| formula | symmetry | measured | method | density [g/cm³] | energy above competing phases [meV/atom] |
|---|---|---|---|---|---|
| CdCl2-type cadmium(II) bromide | R-3m, no. 166 | density 5.2 g/cm³ (298 K) | r2SCAN+D4 | 5.14 | -110 |